Calculated properties

- titanium silicide TiSi (Pnma, orthorhombic), missing titanium atom: RPBE + transition-state theory with r2SCAN vibrations (remark: the same calculation in r2SCAN missed its lab check on diffusion in compounds) log₁₀ of the defect's own diffusivity parallel to b (cm²/s, not multiplied by defect concentration) at 300 °C -26.1
- iridium silicide IrSi (Pnma, orthorhombic), Ir_Si–V_Si defect complex: PBEsol + transition-state theory with r2SCAN vibrations (remark: the same calculation in r2SCAN missed its lab check on diffusion in compounds; the perfect crystal would probably distort at 0 K; a lower path may exist; the crystal distorts easily, so it may depend on the cell) base-10 logarithm of the c-axis defect diffusivity in cm²/s at 300 °C -16.4